When Sr3AlN3 (P63/m) is calculated with PET-OMat-S+D3(BJ) (machine-learned potential), the heat of formation is -0.96 eV per atom. When FeRu3 (Pm-3m) is calculated with PET-OMat-S (machine-learned potential), the VRH shear modulus G is 162.2 GPa, the VRH Young's modulus is 390.2 GPa, the maximum zone-centre phonon frequency ω_max of the modelled cell is 162.5 cm^-1, the mixing energy relative to Ru and Fe in the Fm-3m structure is 44.68 meV/atom, the Hill-averaged Poisson ratio is 0.203 and the vL (polycrystal) is 6.172 km/s.